Simulation summary

Calculations on the reaction HfCl4 → HfCl4* (between the inhibitors) at a full inhibitor layer of pinacolborane (bound by HBpin + H* → BC6H12O2* + H2; 3.3 per nm²), less one molecule per cell, on a-HfO2 (6.7 OH/nm²) (1.19 nm² periodic slab, gas held at 10 Pa) with transition-state theory on optB88-vdW//r²SCAN+rVV10 (remark: not checked against measurements; from a constrained structure, not a true saddle; one patch of a glass that a learned potential made; the top may be a constrained point on the way into the layer; with estimated vibrations) yield a log10 k_fwd (k_fwd in s⁻¹, adsorbed reactant) at 250 °C of 11.1.
Calculations on RuO4 adsorbed on a full inhibitor layer of butanoic acid (bound by nPrCOOH → C4H7O2* + ½ H2; 5.6 per nm²) on clean TiN(100) surface (1.78 nm² supercell) with transition-state theory on optB88-vdW//r²SCAN+rVV10 (remark: not checked against measurements; each molecule is taken to wait as the bound ion; the adsorbed precursor is ionized, so this holds only at about one per cell; with estimated vibrations) yield an Arrhenius E_des for intact molecular desorption at 250 °C of 1.10 eV, a log10 of the rate constant for non-dissociative desorption in s⁻¹ at 150 °C of 2.3, a log10 of the rate constant for non-dissociative desorption in s⁻¹ at 250 °C of 4.8 and a log10 of the rate constant for non-dissociative desorption in s⁻¹ at 350 °C of 6.5.